According to DFT-PBEsol, monoclinic Na2MgZrSe4 in P2/m (+0.5% equibiaxial strain in (010)) has a total energy per atom referenced to zero strain of 0.309 meV atom⁻¹ and a mean in-plane stress σ_∥ (positive = tensile) of 0.433 GPa. At the DFT-r2SCAN level, altaite (lead monotelluride) (under uniaxial strain of +3.6% in the [111] direction, other dimensions fixed) shows a total energy per atom referenced to zero strain of 8.523 meV atom⁻¹ and an applied uniaxial stress (σ > 0 for tension) of 2.140 GPa.